DFT results

| Formula | Case | Method | Remark | Result |
|---|---|---|---|---|
| interstitial H near the interface of HfO2/SiO2 on Si(110) | 0.6 Å into the Si from interface 1, the upper (110) face of Si against SiO2, bonded to 1 Si at charge +1, bonded to 1 Si at charge -1 | HISS | one site in one model; its depth differs with its charge; the same calculation in HSE06 missed its lab check | +1/-1 CTL with respect to the VBM of Si 1.21 eV |
| an O vacancy with added OH near the interface of SiO2 on Si(001) (model 2) | 0.8 Å into the Si from interface 1 | HSE06 | one site in one model; one charge is only metastable; a lower structure may be missing; this method missed its lab check | +1/0 CTL with respect to the VBM of Si 1.31 eV; +1/-1 CTL with respect to the VBM of Si 1.14 eV |